Computed values

## the aqueous equilibrium [Si(C2H4NO2)2(OH)2] + H2O ⇌ [Si(C2H4NO2)2(OH)3]⁻ + H⁺, ligand, in any protonation state: glycinate
ωB97M-V/C-PCM//B3LYP-D4 with no outer waters and a literature proton hydration energy results
remark: the same calculation in ωB97M-V/SMD missed its lab check
pKa value at 25 °C: 15.5

## dissociation C5H9NO2 ⇌ C5H8NO2⁻ + H⁺ in water, ligand, in any protonation state: L-prolinate
ωB97M-V/SMD//B3LYP-D4 with no outer waters and a literature proton hydration energy results
remark: this method missed its lab check; the method's mean absolute error on like measurements is 3.0 log units
pKa value at 25 °C: 10.8
standard-state reaction Gibbs free energy (25 °C): 61.5 kJ/mol

## the aqueous equilibrium [Ru(NH3)2(H2O)4]²⁺ ⇌ [Ru(NH3)2(OH)(H2O)3]⁺ + H⁺
PBE0-D3(BJ)/SMD//B3LYP-D4 with 12 explicit outer waters results
remark: the same calculation in ωB97M-V/SMD missed its lab check; the method's mean absolute error on like measurements is 2.2 log units
pKa value at 25 °C: 8.6

## acid dissociation [NbF4(OH)(H2O)] ⇌ [NbOF4(H2O)]⁻ + H⁺ in water
r2SCAN-D4/SMD//B3LYP-D4 with 12 explicit outer waters results
remark: the same calculation in ωB97M-V/SMD missed its lab check; the method's mean absolute error on like measurements is 2.6 log units; a species often fell apart among outer waters
pKa value at 25 °C: -3.1

## loss of H⁺ from [Ni(C2H7NO)(H2O)4]²⁺ to form [Ni(C2H6NO)(H2O)4]⁺ in aqueous solution, ligand, in any protonation state: ethanolamine
r2SCAN-D4/SMD//B3LYP-D4 with no outer waters and a literature proton hydration energy results
remark: the same calculation in ωB97M-V/SMD missed its lab check; the method's mean absolute error on like measurements is 4.0 log units
pKa value at 25 °C: 10.3

## acid dissociation [GaF3(H2O)3] ⇌ [GaF3(OH)(H2O)2]⁻ + H⁺ in water
ωB97M-V/C-PCM//B3LYP-D4 with no outer waters and a literature proton hydration energy results
remark: the same calculation in ωB97M-V/SMD missed its lab check
pKa value at 25 °C: 5.9

## the aqueous equilibrium [Cd(OH)3(H2O)2]⁻ ⇌ [Cd(OH)4]²⁻ + H2O + H⁺
ωB97M-V/SMD//B3LYP-D4 with 12 explicit outer waters results
remark: this method missed its lab check; the method's mean absolute error on like measurements is 1.6 log units
pKa value at 25 °C: 14.1
standard-state reaction Gibbs free energy (25 °C): 80.5 kJ/mol

## aqueous-phase conversion of [Co(H2PO4)(H2O)5]⁺ to [Co(HPO4)(H2O)5] with release of H⁺, ligand, in any protonation state: phosphate
ωB97M-V/C-PCM//B3LYP-D4 with no outer waters and a literature proton hydration energy results
remark: the same calculation in ωB97M-V/SMD missed its lab check; a structure keeps a stray imaginary mode
pKa value at 25 °C: 4.2

## acid dissociation [Hf(HO2)(OH)3(H2O)2] ⇌ [Hf(O2)(OH)3(H2O)2]⁻ + H⁺ in water, ligand, in any protonation state: peroxide
LC-ωPBE-D3(BJ)/SMD//B3LYP-D4 with no outer waters and a literature proton hydration energy results
remark: the same calculation in ωB97M-V/SMD missed its lab check; the method's mean absolute error on like measurements is 4.1 log units
pKa value at 25 °C: 7.9

## loss of H⁺ from [MoOF4(OH)]⁻ to give [MoO2F4]²⁻ in aqueous solution
ωB97M-V/C-PCM//B3LYP-D4 with no outer waters and a literature proton hydration energy results
remark: the same calculation in ωB97M-V/SMD missed its lab check
pKa value at 25 °C: -1.3

## loss of H⁺ from [NbF5(OH)]⁻ to give [NbOF5]²⁻ in aqueous solution
ωB97M-V/SMD//B3LYP-D4 with 12 explicit outer waters results
remark: this method missed its lab check; the method's mean absolute error on like measurements is 1.6 log units
pKa value at 25 °C: 0.3
standard-state reaction Gibbs free energy (25 °C): 1.5 kJ/mol

## conversion of aqueous [Al(C2H5NO2)(OH)(H2O)4]²⁺ to [Al(C2H4NO2)(OH)(H2O)3]⁺ and H⁺ accompanied by loss of one H2O, ligand, in any protonation state: glycinate
ωB97M-V/SMD//B3LYP-D4 with 12 explicit outer waters plus a DLPNO-CCSD(T) correction found without them results
remark: the same calculation in ωB97M-V/SMD missed its lab check; the method's mean absolute error on like measurements is 1.9 log units
pKa value at 25 °C: 1.2

## aqueous acid–base equilibrium C9H8NO⁺ ⇌ H⁺ + C9H7NO, ligand, in any protonation state: 8-hydroxyquinolinate
ωB97M-V/SMD//B3LYP-D4 with 12 explicit outer waters results
remark: the method's mean absolute error on like measurements is 1.1 log units
pKa value at 25 °C: 6.0
standard-state reaction Gibbs free energy (25 °C): 34.3 kJ/mol

## the aqueous equilibrium [MoO2(OH)2(H2O)] ⇌ [MoO3(OH)]⁻ + H2O + H⁺
ωB97M-V/SMD//B3LYP-D4 with 12 explicit outer waters results
remark: this method missed its lab check; the method's mean absolute error on like measurements is 1.6 log units
pKa value at 25 °C: -0.8
standard-state reaction Gibbs free energy (25 °C): -4.6 kJ/mol

## aqueous-phase conversion of [InCl2(H2O)4]⁺ to [InCl2(OH)(H2O)3] with release of H⁺
LC-ωPBE-D3(BJ)/SMD//B3LYP-D4 with no outer waters and a literature proton hydration energy results
remark: the same calculation in ωB97M-V/SMD missed its lab check; the method's mean absolute error on like measurements is 4.1 log units
pKa value at 25 °C: 6.1

## aqueous acid–base equilibrium [MoO2(O2)(H2O)2] ⇌ [MoO2(O2)(OH)]⁻ + H⁺ + H2O, ligand, in any protonation state: peroxide
r2SCAN-D4/SMD//B3LYP-D4 with 12 explicit outer waters results
remark: the same calculation in ωB97M-V/SMD missed its lab check; the method's mean absolute error on like measurements is 2.6 log units
pKa value at 25 °C: 1.9

## the aqueous equilibrium [HfCl(OH)3(H2O)2] ⇌ [HfCl(OH)4(H2O)]⁻ + H⁺
ωB97M-V/SMD//B3LYP-D4 with 12 explicit outer waters results
remark: this method missed its lab check; the method's mean absolute error on like measurements is 1.6 log units
pKa value at 25 °C: 5.1
standard-state reaction Gibbs free energy (25 °C): 29.2 kJ/mol

## the aqueous equilibrium [Ni(C4H5O6)(H2O)4]⁺ + H2O ⇌ [Ni(C4H4O6)(H2O)5] + H⁺, ligand, in any protonation state: L-tartrate
PBE0-D3(BJ)/SMD//B3LYP-D4 with no outer waters and a literature proton hydration energy results
remark: the same calculation in ωB97M-V/SMD missed its lab check; the method's mean absolute error on like measurements is 4.1 log units
pKa value at 25 °C: 3.6

## the aqueous equilibrium [Ca(H2O)8]²⁺ ⇌ [Ca(OH)(H2O)6]⁺ + H2O + H⁺
ωB97M-V/SMD//B3LYP-D4 with 12 explicit outer waters results
remark: this method missed its lab check; the method's mean absolute error on like measurements is 1.6 log units
pKa value at 25 °C: 10.7
standard-state reaction Gibbs free energy (25 °C): 60.8 kJ/mol

## aqueous ionization of [In(C6H6O7)(H2O)4]⁺ to [In(C6H5O7)(H2O)3] and H⁺ accompanied by H2O loss, ligand, in any protonation state: citrate
PBE0-D3(BJ)/SMD//B3LYP-D4 with no outer waters and a literature proton hydration energy results
remark: the same calculation in ωB97M-V/SMD missed its lab check; the method's mean absolute error on like measurements is 4.1 log units
pKa value at 25 °C: -3.0

## aqueous acid–base equilibrium [LaF3(H2O)5] ⇌ [LaF3(OH)(H2O)3]⁻ + H⁺ + H2O
ωB97M-V/C-PCM//B3LYP-D4 with no outer waters and a literature proton hydration energy results
remark: the same calculation in ωB97M-V/SMD missed its lab check
pKa value at 25 °C: 12.9

## acid dissociation [HfCl3(OH)(H2O)2] ⇌ [HfCl3(OH)2(H2O)]⁻ + H⁺ in water
LC-ωPBE-D3(BJ)/SMD//B3LYP-D4 with no outer waters and a literature proton hydration energy results
remark: the same calculation in ωB97M-V/SMD missed its lab check; the method's mean absolute error on like measurements is 4.1 log units
pKa value at 25 °C: 2.2

## conversion of aqueous [In(C3H3O4)(H2O)5]²⁺ to [In(C3H2O4)(H2O)4]⁺ and H⁺ accompanied by loss of one H2O, ligand, in any protonation state: malonate
ωB97M-V/SMD//B3LYP-D4 with 12 explicit outer waters results
remark: this method missed its lab check; the method's mean absolute error on like measurements is 1.6 log units
pKa value at 25 °C: 0.9
standard-state reaction Gibbs free energy (25 °C): 5.1 kJ/mol

## loss of H⁺ from [Bi(OH)(H2O)5]²⁺ to form [Bi(OH)2(H2O)4]⁺ in aqueous solution
DLPNO-CCSD(T)/CBS//B3LYP-D4 plus ωB97M-V/SMD solvation with no outer waters and a literature proton hydration energy results
remark: the same calculation in ωB97M-V/SMD missed its lab check; the method's mean absolute error on like measurements is 4.4 log units
pKa value at 25 °C: 1.3